DFT results

1. Si2ON2 (Cmc21), Li on Si's site: DD-RSH-CAM distance between Li and its nearest neighbor O in the +1 charge state 1.74 angstrom, displacement of Li from the lattice site in charge state +1 2.49 angstrom
2. orthorhombic lead(II) zirconate, interstitial Li atom: r2SCAN distance between Li and its nearest neighbor O in the +1 charge state 2.02 angstrom